* Mg14SiSb [P-6m2], Li on the Mg site (next to 10 Mg and 2 Sb), Li doping level: 2.38%: revTPSS near-Fermi-level density of states (DOS, window half-width ≈ 0.4 eV) 0.380 states/eV per atom